First-principles data

compound; system; theory; remark; result
clean ruthenium (0001) surface; "reaction SiH2(NEt2)2 → SiH(NEt2)2* + H* (SiH2(NEt2)2 = bis(diethylamino)silane) at a full inhibitor layer of (dimethylamino)trimethylsilane (bound by SiMe3(NMe2) → SiC5H14N* + ½ H2; 1.9 per nm²), 1.57 nm² cell"; r²SCAN+rVV10; "not checked against measurements; the inhibitors move aside, over an unknown barrier"; E(adsorbed products) − E(separated reactants) -1.85 eV
reaction SiH4* + Cl* → SiH3* + HCl* on Mo/Si-terminated tetragonal MoSi2(110); -; rev-vdW-DF2; not checked against measurements; reaction energy at infinite separation of the adsorbed species 1.20 eV